DFT results

According to HISS, tetragonal ordered CaPd2Ge1.5Si0.5 in P-4m2 has a density of states within about 0.4 eV of the Fermi energy of 0.337 states/eV per atom.
At the GGA-PBEsol level, triclinic ordered Zn0.25Cd0.75SnAs1.5Sb0.5 in P1 shows a heat of formation of -0.06 eV atom⁻¹.
According to r2SCAN meta-GGA, orthorhombic CuYSrSTe2 in Cmcm has a crystallographic density D_x of 5.486 g/cc, an avg. NN distance r_NN of 2.670 Å, a lattice parameter along the a axis of 4.222 Å, a lattice parameter b of 14.36 Å, a c of 10.53 Å and an average distance d_avg from S to the 2 nearest atoms of 2.438 Å.
At the GGA-PBEsol level, orthorhombic NiBeMg5O8 in Immm (remark: doubtful) shows a hole eff. mass (directional harmonic avg.) of 3.247 m_e.
According to r2SCAN meta-GGA, ZrScAl6 in Fm-3m has an average volume per atom of 17.0 Å³ per atom.
According to GGA-PBEsol, monoclinic Ga4InBP6 in Cm has a hole eff. mass (directional harmonic avg.) of 0.217 m_e.
According to r2SCAN+D3(BJ), a neutral Mg-on-Zn antisite defect (Mg_Zn) (8-fold site) in hexagonal Zn4Mg6Ba in P-6m2 (33-atom cell, from the pure elements) (remark: doubtful: it includes the strain energy of another functional's geometry) has a defect formation energy of 0.44 eV.
At the AM05 level, CaRh2Ge2 in P4/nmm shows a density of states within about 0.4 eV of the Fermi energy of 0.477 states/eV per atom.
At the r2SCAN meta-GGA level, the (100) face of orthorhombic MoW5Ta in Fmm2 (7.9 Å film) shows an E_surf of 4.01 J/m2.
According to HSE06 hybrid DFT, TiTa2NbC4 in P4mm has a density of states within about 0.4 eV of the Fermi energy of 0.264 states/eV per atom.
According to SCAN, cubic SnSc6GeN in F-43m has a density of states within about 0.4 eV of the Fermi energy of 1.010 states/eV per atom.
According to TM, a N-on-O substitution (N_O) (3-fold site) in monoclinic AlIn2ScO6 in C2/m (1 in 24) has a net magnetic moment of the simulation cell (spin only) of 1.003 μ_B and a highest spin magnetic moment among all atomic sites of 0.544 μ_B.
At the HSE06 hybrid DFT level, rhombohedral In6Cu7 in R-3m shows a calculated bandgap of 0.00 eV.
At the GGA-PBEsol level, C substituting for N (site 6 of 6) in HfZr4TiN6 in P4mm (1 in 24) shows a ΔE_sub of 1.75 eV.
At the r2SCAN meta-GGA level, monoclinic ordered Ge0.75Si0.25 in Cm (remark: doubtful: a label or description may not fit the structure that was computed) shows a lattice parameter along the a axis of 6.870 Å, a lattice parameter b of 3.967 Å and a c of 25.98 Å.
At the WC level, a Lu-on-Ca substitution (Lu_Ca) in rhombohedral CaPtF6 (calcium hexafluoroplatinate) in R-3 (1 in 4) shows a ΔE_sub of -0.64 eV.
According to GGA-PBEsol, the (10-11) face of trigonal Co3Si2 in P-3m1 (8.0 Å film) has a density of states within about 0.2 eV of the Fermi energy of 0.924 states/eV per atom, a DOS spin polarization near E_F of -45.55 % and a highest spin magnetic moment among all atomic sites of 1.054 μ_B.
According to MS-PBEl, the (110) face of cubic CrMo in Pm-3m (10.5 Å film) has a vacuum work function of 4.52 eV.
According to optPBE-vdW, monoclinic Cu10MoV in C2/m (remark: doubtful) has an optical reflectivity at a wavelength of 589 nm of 57.24 %, a refractive index n (λ = 589 nm) of 4.076, an Im(ñ) at 589 nm of 3.516, a refractive index n (λ = 193 nm) of 1.190 and an Im(ñ) at 193 nm of 2.081.
At the r2SCAN+SOC level, the (001) face of cubic AlMo in Fd-3m (7.7 Å film) shows a density of states within about 0.2 eV of the Fermi energy of 0.769 states/eV per atom.
At the r2SCAN meta-GGA level, the (110) face of tetragonal CuWTa2 in P4/mmm (9.2 Å film) shows a density of states within about 0.2 eV of the Fermi energy of 0.776 states/eV per atom.
At the r2SCAN meta-GGA level, triclinic Al4Mo2NbTi3 in P1 shows a crystallographic density D_x of 5.560 g/cc, an avg. NN distance r_NN of 2.642 Å, a lattice parameter along the a axis of 5.277 Å, a lattice parameter b of 5.277 Å, a c of 6.864 Å and an average distance d_avg from Ti to the 14 nearest atoms of 2.936 Å.
According to DFT-LDA, the (010) face of monoclinic NiRhY3 in P21/m (3.9 Å film) has a density of states within about 0.2 eV of the Fermi energy of 0.673 states/eV per atom.
According to HSE06 hybrid DFT, the (101) face of tetragonal Hf2La2O5Se2 in I4/mmm (12.0 Å film) has a calculated minimum direct band gap of 2.622 eV.